First-principles data

According to PBEsol + non-self-consistent spin-orbit coupling on rescaled r2SCAN geometries, AlNb3 in Pm-3n, #223 has a Fermi-level density of states D(E_F) of the bulk crystal of 1.67 states/(eV atom).